According to PBEsol ΔSCF on r²SCAN+rVV10 geometries, a surface Ru atom (bonded to 6 Al and 4 Ru, and to Cl of the adsorbate; 0.2 Å above the adsorbate-free surface's top heavy atom; one of 4 alike) beside intact adsorbed TaCl5 on bare RuAl(110) (coverage 1.00 per nm²) (remark: its lab check passed, but had no case like this; at best metastable, as a reacted form is lower) has a Ru 3d5/2 binding energy shift relative to the substrate peak of 0.26 eV.